Simulation summary

cubic lithium zinc antimonide
functional: r²SCAN
density: 5.28 g/cm³
energy above competing phases: -48 meV/atom
cohesive energy: 2.32 eV/atom
measured: LiZnSb (GaGeLi type, P63mc): density = 5.222 g/cm³